Computed values

the elementary step RuOF4* → RuOF3* + F* on CH3-covered Ru(0001) with 5.9 preadsorbed CH3 per nm² (cell cross-section 1.02 nm^2) was studied in rev-vdW-DF2 (remark: the saddle has no imaginary mode on a rigid slab), where its Ru-F separation at the saddle point for the dissociating bond equals 2.89 angstrom, its total net Bader charge of the adsorbed species in the TS geometry equals -2.03 e and its ZPE(TS) − ZPE(reactant state) equals -0.03 eV.